Simulation summary

AlGa$_{3}$P$_{4}$ (No. 215), platinum atom occupying a gallium lattice site (Pt$_{Ga}$), alloy with an ordered atomic arrangement
functional: HSE06 hybrid DFT
remark: spin-orbit coupling matters here, and is left out; less sure for a partly filled d or f shell; a charge may not be stable
(-3/-2) triple acceptor level above the valence band: 2.25 eV
(-3/-2) triple acceptor level below the conduction band: 0.03 eV

a Si dangling bond (backed by three Si) with added S near the interface of HfO2 on Si(001), 0.6 Å into the Si from interface 1, the upper (001) face of Si against HfO2
functional: HISS
remark: one site in one model; a nearby site is lower; a lower state of another sort isn't counted; the site was built around H, so may be tight; a lower structure may be missing; the passivant also bonds to other atoms; includes a wider rearrangement of the stack; not checked against measurements
energy released on binding a free S atom, with the defect in charge state +1 both before and after: 3.50 eV

bare Ti(0001), ordered monolayer of the phosphonic acid C12H27O3P (R-PO(OH)2 → RPO3H* + ½ H2, R = dodecyl), 3.37 molecules per nm², 1 per cell
functional: BEEF-vdW on rev-vdW-DF2 geometries
remark: this kind of calculation missed its lab check; r2SCAN+rVV10's magnetism here may be an artefact; such changes were mostly too negative; without spin, though the layer may be magnetic
ΔΦ: -1.80 eV

alpha-Al$_{2}$O$_{3}$ (No. 167), nitrogen in an interstitial position (N$_{i}$), N↑ − N↓ equivalent to 1 μB at q = +2 and 2 μB at q = +1
functional: DD-r2SCAN
remark: the same atoms are lower as another defect; a lower electronic state was found; one vibration describes it poorly; the carrier changes its orbital on the way; such barriers missed their lab check, and real ones can be far lower
classical barrier for hole capture at charge state +1 (configuration-coordinate diagram): 0.01 eV

monoclinic HfO2 (P21/c), S on O's site next to Si on Hf's site, charge +1, spin 1/2, on the O site with 4 Hf at a mean 2.20 Å, about C1 symmetry
functional: HSE06 hybrid DFT
remark: this charge is never the stable one
total spin population on the Hf atoms: 0.03 electrons
total spin population on the O atoms: 0.48 electrons
total spin population on the S atoms: 0.49 electrons
total spin population on the Si atoms: -0.01 electrons

diffusion of the pair of substitutional S and a vacancy on Ti sites along the (011) twin boundary in C54 TiSi2, taking a as the shortest and c as the longest cell axis
functional: r2SCAN meta-GGA
remark: not checked against measurements; a path might leave an antisite behind; the defect's lowest form includes an antisite, and might come apart
lowest activation energy for migration along the boundary minus that in the bulk: 0.10 eV
migration barrier in the easiest direction minus the bulk's, plus the segregation energy: -0.84 eV

isolated Zn atom on Cl–Si(111) with one Cl bonded to every outermost Si atom
functional: r2SCAN+rVV10
remark: this method missed its lab check on metal adatoms
E$_{ad}$, free-atom reference (negative for exothermic adsorption): -0.105 eV

(101) surface of α-cristobalite SiO$_{2}$ with 4.9 Q³ silanols/nm², band of the bend of CH bonded to two C and Zr (mixed with the C-C stretch of CH bonded to two C and Zr; the 4th highest in wavenumber of 6 such; 2 modes per cell) at the reacting site after the step O-SiMe3* + ZrCp(NMe2)3 → O-Zr(C5H5)(NMe2)2* + SiMe3(NMe2) (earlier: SiMe3(NMe2) binds at O-H and loses NMe2 as HNMe2), A$_{cell}$ = 1.6 nm²
functional: r2SCAN+rVV10
remark: not checked against measurements; the product may have lower forms
infrared intensity I$_{⊥}$ (per cell, field perpendicular to the surface plane): 76 km/mol

gas-phase reaction SiH$_{2}$(CH$_{3}$)$_{2}$ + SiH$_{4}$ ⟶ 2 SiH$_{3}$CH$_{3}$
functional: transition-state theory with Eckart tunneling on ωB97M-V//ωB97X-D3(BJ)
remark: not checked against measurements
log₁₀ of the rate coefficient in cm³ molecule⁻¹ s⁻¹ at 100 °C in the high-pressure limit: -54.3
log₁₀ of the rate coefficient in cm³ molecule⁻¹ s⁻¹ at 200 °C in the high-pressure limit: -45.7
log₁₀ of the rate coefficient in cm³ molecule⁻¹ s⁻¹ at 300 °C in the high-pressure limit: -40.0
log₁₀ of the rate coefficient in cm³ molecule⁻¹ s⁻¹ at 400 °C in the high-pressure limit: -36.0

ZrSi2 (Cmcm), Nb migration by the vacancy mechanism, on Zr's site, paired with a vacancy of Zr, axes c < a < b
functional: PBEsol on r2SCAN geometries
remark: not checked against measurements; activation energies built on it missed their lab check
migration energy in the (010) plane: 5.64 eV
E$_{m}$ (3D), upper bound: 5.88 eV
energy of the highest solute–vacancy exchange transition state above the lowest-energy solute–vacancy pair: 5.76 eV

GaSb (No. 216), lattice Sb atom given an initial recoil energy, one simulation of a primary knock-on atom with 4 bonds to gallium, 0 K cell of 144 atoms, launched with 13.1 eV roughly 3° off [100] and 52° from head-on toward a bonded neighbor, launch line passing 2.0 Å from the gallium atom 4.7 Å ahead
functional: HSE06 on r2SCAN geometries
remark: not checked against measurements
max. PE over trajectory frames (perfect lattice taken as zero): 11.54 eV

isolated Pt adatom at the A-type step (square microfacet) of Zr(0001)
functional: DFT (PBEsol)
remark: the same calculation in r2SCAN+rVV10 missed its lab check on metal adatoms
energy change on adsorbing a free atom at the step's foot (negative if bound): -8.436 eV

SiF$_{3}$-NHSiH$_{3}$ + H2O reaction in aqueous solution (Si–N cleavage, silicon nitride cluster model), associative reaction in pure water with 4 more waters included explicitly
functional: LC-ωPBE-D3(BJ)/SMD//B3LYP-D4
remark: this method missed its lab check; no saddle was found, so a constrained structure stands in for it
G(TS1) − G(separated reactants) for Si–O formation at 25 °C: 26.7 kJ mol⁻¹
free energy of the Si–N bond-breaking transition state TS4 relative to the isolated reactants at 25 °C: 0.4 kJ mol⁻¹

interstitially incorporated O close to where an amorphous HfO$_{2}$ film meets a single layer of MoS$_{2}$, 0.1 Å into the monolayer MoS2 from interface 2, bonded to 3 Hf at charge +2, bonded to 3 Hf at charge -2
functional: r2SCAN+rVV10
remark: one site in one model; a metastable level in HSE06; the defect moves or rebonds away from this site; its depth differs with its charge; the same calculation in HSE06 missed its lab check
E(-1/-2) − E$_{v}$, 1L-MoS$_{2}$: 0.71 eV

CuAu-I ordered GaInAs$_{2}$ (No. 115), tin-vacancy pair (Sn$_{In}$–V$_{In}$), ordered alloy, lowest-energy configuration for each charge state
functional: r2SCAN meta-GGA
remark: the spin is unsure; not checked against measurements
lowest principal elastic dipole moment at charge 0 (positive sign: defect expands the lattice): -12.5 eV
second-largest principal component of the elastic dipole tensor for charge state 0 (positive if the defect expands the lattice): -9.7 eV
P$_{1}$ in the 0 charge state (elastic dipole principal values ordered P$_{1}$ ≥ P$_{2}$ ≥ P$_{3}$, positive for dilatation of the crystal): -5.2 eV

zinc-blende GaAs (No. 216), osmium atom occupying a gallium lattice site (Os$_{Ga}$), charge 0, spin 1/2, about C3v symmetry, nucleus: Ga with 4 As at 2.45 to 2.46 Å, 4.09 Å from the atom with the most spin, mean of 3 alike
functional: HSE06 hybrid DFT
remark: sensitive to the k-mesh
site spin magnetisation (Voronoi-cell integration): 0.036 electrons
spin-up minus spin-down s occupation in the atom's PAW sphere: 0.014 electrons
l = 1 component of the spin population in the atom's PAW sphere: 0.017 electrons
d-orbital spin population in the atom's PAW sphere: 0.003 electrons

HfZrO4 (Pc), Al on Zr's site next to N on O's site, polar orthorhombic phase, Hf and Zr in alternate (001) planes, charge +3, spin 1/2, on the O site with 1 Hf and 2 Zr at a mean 2.11 Å, about C1 symmetry, nucleus: Hf with 7 O at 2.06 to 2.30 Å, 3.1 Å from the atom with the most spin
functional: HSE06 hybrid DFT
remark: the isotropic part lacks core polarization
¹⁷⁷Hf Fermi contact hyperfine interaction: 19.9 MHz
¹⁷⁷Hf anisotropic hyperfine parameter b (A∥ = a + 2b): 2.80 MHz

a-InGaZnO (In:Ga:Zn = 3:2:1), In atom (with a share of the trapped electrons; neighbours O at 2.12, 2.18, 2.20 and 2.32 Å; nearest metal Ga at 2.68 Å; 2.12 Å from the defect) at an O vacancy (charge 0; the missing O was bonded to 2 In, 1 Ga and 1 Zn; nearest metals Ga at 1.5 Å, In at 2.1 Å, In at 2.6 Å, Zn at 2.9 Å and Zn at 3.0 Å)
functional: r2SCAN meta-GGA
remark: a learned potential made the glass
additional s electron count in the atom's sphere compared with its defect-free value: 0.09

IrO$_{2}$ (No. 136), gallium atom occupying an oxygen lattice site (Ga$_{O}$), chemical potentials bounded by the elemental phases or spontaneous vacancy formation, competing compounds not considered
functional: RPBE on r2SCAN geometries
remark: not checked against measurements
Ga impurity formation energy in the Ir-rich limit, referenced to bulk Ga: 2.85 eV
Ga impurity formation energy in the O-rich limit, referenced to bulk Ga: 3.77 eV

4H-SiC, silicon-on-carbon antisite defect next to a vanadium atom occupying a silicon lattice site, 4H polytype, charge 0, spin 1/2, on the quasi-cubic site of C and the quasi-cubic site of Si, about C1 symmetry, nucleus: C with 3 Si at 1.85 to 1.86 Å and 1 V at 1.97 Å, 1.97 Å from the atom with the most spin
functional: HSE06 hybrid DFT
A$_{iso}$(¹³C): -14.5 MHz
dipolar ¹³C hyperfine coupling constant T (A∥ = a$_{iso}$ + 2T): 2.48 MHz
site spin magnetisation (Voronoi-cell integration): 0.003 electrons
spin-up minus spin-down s occupation in the atom's PAW sphere: -0.002 electrons
l = 1 component of the spin population in the atom's PAW sphere: -0.007 electrons

reaction AlH2(hfac)* → AlH(hfac)* + H* on Cu(111), hfac: hexafluoroacetylacetonate
functional: harmonic transition-state theory on r2SCAN+rVV10//rev-vdW-DF2
remark: the same calculation in rev-vdW-DF2 missed its lab check on barriers; a bond is so stretched that an adsorbate may be little more than its pieces; the saddle is mainly another motion than the bond's breaking
base-10 logarithm of the forward reaction rate constant in s⁻¹ at 200 °C: 12.8
base-10 logarithm of the forward reaction rate constant in s⁻¹ at 300 °C: 12.8
base-10 logarithm of the forward reaction rate constant in s⁻¹ at 400 °C: 12.9

Hf on In's site near the interface of amorphous HfO2 on amorphous In2O3, 6.6 Å into the amorphous In2O3 from interface 1, at a site bonded to 6 O, Fermi level at the VBM of amorphous In2O3, against hcp Hf and tetragonal In
functional: HSE06 hybrid DFT
remark: one site in one model; a hybrid's energy for a metal is a doubtful reference; not checked against measurements
E$_{form}$(q = +1): -7.95 eV

a-InGaZnO (In:Ga:Zn = 1:3:2), O atom (bonded to 2 Ga and 1 Zn; 2.12 Å from the defect) at an O vacancy holding one H (charge +1; as H on metal; the missing O was bonded to 2 Ga and 1 Zn; nearest metals Ga at 1.8 Å, Zn at 2.0 Å, Ga at 2.8 Å, Zn at 3.3 Å and Ga at 3.5 Å)
functional: HSE06 on r2SCAN geometries
remark: such values missed their lab check; a learned potential made the glass; includes a lasting rearrangement of the glass
¹⁷O NMR quadrupolar coupling parameter C_Q: 5.35 MHz

a-InGaZnO (In:Ga:Zn = 4:2:3), O atom (of a hydroxyl; neighbours Zn at 1.97 Å (which has 4 O), In at 2.11 Å (5 O); H at 0.967 Å; 0.97 Å from the defect) at interstitial H (charge +1; as a hydroxyl; nearest metals Zn at 2.5 Å, In at 2.6 Å, Ga at 2.6 Å, In at 3.3 Å and Ga at 3.4 Å), 1 eV broadening applied, energy calibrant: measured ZnO peak
functional: r2SCAN with a full core hole
remark: such values missed their lab check; a learned potential made the glass; includes a lasting rearrangement of the glass
oxygen K-edge photoabsorption onset (defined by σ reaching 0.25 Mb): 533.30 eV
O K-edge XAS centroid (528–548 eV): 539.23 eV
oxygen K-edge absorption peak energy (1st of 2 peaks): 536.2 eV
photon energy of O K-edge absorption peak 2 of 2: 542.5 eV